Simulation summary

Q: What does PBEsol ΔSCF on r2SCAN+rVV10 geometries give for a surface Zr atom (bonded to 6 O, and to Cl of the adsorbate; 1.3 Å below the adsorbate-free surface's top heavy atom; one of 2 alike) beside intact adsorbed MoOCl4 on clean (1̄11)-oriented monoclinic ZrO₂ surface (surface coverage 0.75 nm⁻²) (remark: its lab check passed, but had no case like this; partly dissociated, with a bond stretched by over 18%; its calibration, in a metal, may not carry over; less sure for a transition metal in a compound)?
A: The Zr 3d5/2 BE (vs. E_vac of the adsorbate-free surface, one-point calibration to experiment) is 186.41 eV.

Q: What does PBEsol ΔSCF on r2SCAN+rVV10 geometries give for a Zr atom (bonded to 4 O, and to O of the surface) of intact adsorbed Zr(OEt)4 on (101) face of alpha-cristobalite SiO₂ carrying 4.9 hydroxyls per square nanometre as single silanols (surface coverage 0.61 nm⁻²) (remark: its lab check passed, but had no case like this; its calibration, in a metal, may not carry over; less sure for a transition metal in a compound)?
A: The Zr 3d5/2 BE (vs. E_vac of the adsorbate-free surface, one-point calibration to experiment) is 186.65 eV.

Task: estimate the r2SCAN ΔSCF on r2SCAN+rVV10 geometries result for a Zr atom (bonded to 4 N, and to 2 Ir of the surface) of intact adsorbed Zr(NEtMe)4 on bare Ir(111) (coverage 0.63 per nm²) (remark: its lab check passed, but had no case like this; its calibration, in a metal, may not carry over; less sure for a transition metal in a compound).
Answer: Zr 3d5/2 binding energy (referenced to the Fermi level, calibrated to one measured line) 180.15 eV

Task: estimate the HSE06 ΔSCF on r2SCAN+rVV10 geometries result for a Zr atom (in C9H17N2Zr; bonded to 2 N and 5 C, and to O of the surface) of the adsorbed product of the step O-H* + ZrCp(NMe2)3 → O-Zr(C5H5)(NMe2)2* + HNMe2 on bixbyite (Ia-3) In₂O₃ with a hydroxylated (111) face carrying bridging OH at an areal density of 3.4 nm⁻² (surface coverage 0.56 nm⁻²) (remark: its lab check passed, but had no case like this; its calibration, in a metal, may not carry over; the product may have lower forms; less sure for a transition metal in a compound).
Answer: Zr 3d5/2 BE (vs. E_vac of the adsorbate-free surface, one-point calibration to experiment) 185.39 eV

Task: estimate the PBEsol ΔSCF on r2SCAN+rVV10 geometries result for a Zr atom (bonded to 4 N, and to O of the surface) of intact adsorbed Zr(NMe2)4 on 4H-SiC(0001), with one OH on each top Si atom (coverage 1.02 per nm²) (remark: its lab check passed, but had no case like this; an idealized termination; its calibration, in a metal, may not carry over; at best metastable, as a reacted form is lower; less sure for a transition metal in a compound).
Answer: Zr 3d5/2 BE (vs. E_vac of the adsorbate-free surface, one-point calibration to experiment) 185.04 eV

Q: What does HSE06 ΔSCF on r2SCAN+rVV10 geometries give for a Zr atom (bonded to 4 Cl, and to Ge of the surface) of intact adsorbed ZrCl4 on bare Ge(100) in the p(2×2) buckled-dimer reconstruction (surface coverage 0.78 nm⁻²) (remark: its lab check passed, but had no case like this; its calibration, in a metal, may not carry over; less sure, as electrons probably drifted into a level that the hole pulls down; less sure for a transition metal in a compound)?
A: The Zr 3d5/2 BE (vs. E_vac of the adsorbate-free surface, one-point calibration to experiment) is 186.14 eV.